Calculated properties

r2SCAN on HSE06 geometries run on h-BN (space group P63/mmc), N on B's site next to a vacancy of B, at the measured lattice, charge +1, spin 1, about C2v symmetry, nucleus: N with 2 N at 1.36 to 1.39 Å, part of the defect and with the most spin, mean of 2 alike finished: ¹⁴N quadrupole coupling constant e²qQ/h = 4.45 MHz, Voronoi atomic spin population ρ = 0.602 electrons